Computed values

Within r2SCAN ΔSCF on r2SCAN+rVV10 geometries, a surface Si atom (bonded to 4 Si; 1.9 Å below the adsorbate-free surface's top heavy atom; one of 2 alike) beside reacted AlMe3 (split into C2H6Al (on Si) and CH3 (on Si)) on clean Si(111) 2×2, adatom/rest-atom reconstructed (adsorbate coverage of 0.65 per nm²) (remark: its lab check passed, but had no case like this; the real surface's full reconstruction is left out; other products may be lower) is found to have a core-level Si 2p3/2 binding energy (from the vacuum level of the adsorbate-free surface, calibrated to one measured line) of 104.05 eV, a core-level Si 2p3/2 binding-energy shift (relative to the substrate's own line) of -0.03 eV, an initial-state part of the Si 2p3/2 shift (relative to the substrate's own line) of -0.06 eV and a final-state (screening) part of the Si 2p3/2 shift (relative to the substrate's own line) of 0.03 eV.